PPt₃Sr₄ (Pmm2) by PBEsol => density of states within about 0.2 eV of the Fermi level 0.301 states/eV per atom, shear modulus (Hill average) 25.35 GPa, Young's modulus (Hill average) 65.08 GPa, Poisson's ratio (Hill average) 0.284, longitudinal speed of sound in a polycrystal 3.298 km/s, transverse speed of sound in a polycrystal 1.812 km/s
Mo₃Ru (P2₁/m) by PBEsol => density of states within about 0.2 eV of the Fermi level 0.911 states/eV per atom
ZnSe (P63/mmc) by rMS-RPBEl => density of states within about 0.2 eV of the Fermi level 0.126 states/eV per atom
O₆Sr₂TaZr (I4/m) by PBEsol => density of states within about 0.2 eV of the Fermi level 0.212 states/eV per atom